| Formula | System | Functional | Remark | Result |
|---|---|---|---|---|
| amorphous HfO2 on amorphous In2O3 | O vacancy with added N (charge +4; spin moment 1 μB; 0.3 Å into the amorphous In2O3 from the interface; nearest its centre are N at 0.0 Å, O at 1.3 Å and O at 1.4 Å) in a stack | PBEsol on HSE06 geometries | atoms' shifts narrowly missed their lab check; one small model of the interface; includes a wider rearrangement of the stack; atoms move off their sites | initial-state contribution to the defect-induced O 1s binding-energy shift ΔE_B, averaged over 2 atoms 2.8 Å from the defect center (algebraically higher of 2 distinct shifts at that distance) 0.85 eV; defect-induced O 1s BE shift in the initial-state approximation (one atom, 3.0 Å from the defect center) 0.25 eV; defect-induced Hf 4f BE shift in the initial-state approximation (one atom, 3.1 Å from the defect center) 0.61 eV; initial-state In 3d core-electron binding energy shift (ΔCEBE) induced by the defect on one atom lying 3.1 Å from its centre, the lower in value of 2 classes at that radius 0.30 eV; defect-induced In 3d BE shift without final-state effects (one atom 3.1 Å from the defect center, higher signed value of the 2 site types there) 0.86 eV; defect-induced O 1s BE shift in the initial-state approximation (one atom, 3.4 Å from the defect center) 0.43 eV |
| amorphous Al2O3 on amorphous InGaZnO4 | N on O's site with added H (charge 0; 0.7 Å into the amorphous InGaZnO4 from the interface; nearest its centre are N at 0.5 Å, H at 0.5 Å and Zn at 2.1 Å) in a stack | PBEsol on HSE06 geometries | atoms' shifts narrowly missed their lab check; one small model of the interface; includes a wider rearrangement of the stack | defect-induced O 1s BE shift in the initial-state approximation (one atom, 3.4 Å from the defect center) 0.11 eV; defect-induced O 1s BE shift in the initial-state approximation (one atom, 3.5 Å from the defect center) 0.00 eV; defect-induced Al 2p BE shift in the initial-state approximation (one atom, 3.6 Å from the defect center) 0.23 eV; defect-induced O 1s BE shift in the initial-state approximation (one atom, 3.6 Å from the defect center) 1.00 eV |
| monoclinic-phase HfO₂(001) capacitor with Ti₃AlC(001) electrodes | interstitial H (1.8 Å into the monoclinic HfO2(001) from the electrode's outer plane; nearest its centre are H at 0.0 Å, Ti at 2.0 Å and Hf at 2.1 Å) in a stack | PBEsol on r²SCAN geometries | atoms' shifts narrowly missed their lab check; one small model of the interface; the stack's own moments are left out | defect-induced O 1s BE shift in the initial-state approximation (one atom, 3.7 Å from the defect center) -0.12 eV; defect-induced ΔE_B(Hf 4f) (initial state, averaged over 2 atoms 3.7 Å from the defect center) -0.04 eV |
| amorphous HfO2 on amorphous InGaZn4O7 | O vacancy with added 2 H (charge +4; 2.0 Å into the amorphous InGaZn4O7 from the interface; nearest its centre are H at 0.8 Å, O at 1.3 Å and O at 1.5 Å) in a stack | PBEsol on HSE06 geometries | atoms' shifts narrowly missed their lab check; one small model of the interface; includes a wider rearrangement of the stack; the passivant doesn't stay bonded at the defect | defect-induced O 1s BE shift in the initial-state approximation (one atom, 5.8 Å from the defect center) 0.31 eV |
| amorphous ZrO₂ film on amorphous Al₂O₃ | O vacancy (charge +2; 1.9 Å into the amorphous ZrO2 from the interface; nearest its centre are O at 0.8 Å, Zr at 2.1 Å and Zr at 2.2 Å) in a stack | PBEsol on HSE06 geometries | atoms' shifts narrowly missed their lab check; one small model of the interface; includes a wider rearrangement of the stack; atoms move off their sites; the defect has rebonded away from its first site | defect-induced O 1s BE shift in the initial-state approximation (one atom, 0.8 Å from the defect center) 0.56 eV; defect-induced Zr 3d BE shift in the initial-state approximation (one atom, 2.1 Å from the defect center) 0.58 eV; defect-induced Zr 3d BE shift in the initial-state approximation (one atom, 2.2 Å from the defect center) 0.49 eV; defect-induced Zr 3d BE shift in the initial-state approximation (one atom, 2.4 Å from the defect center) 0.38 eV; initial-state O 1s core-electron binding energy shift (ΔCEBE) induced by the defect on one atom lying 2.6 Å from its centre, the lower in value of 2 classes at that radius 0.34 eV; defect-induced O 1s BE shift without final-state effects (one atom 2.6 Å from the defect center, higher signed value of the 2 site types there) 0.47 eV |